Compound	Functional	Remark	Adsorption energy referenced to the isolated gas-phase atom (negative if bound) [eV]
single Co adatom on one layer of pseudomorphic Zn on Cu(100)	r2SCAN+rVV10	this method missed its lab check on metal adatoms; the adatom is metastable, as it's lower once it enters or rearranges the surface; the adatom is partly embedded, or the surface buckles under it; the added element's arrangement is assumed	-3.542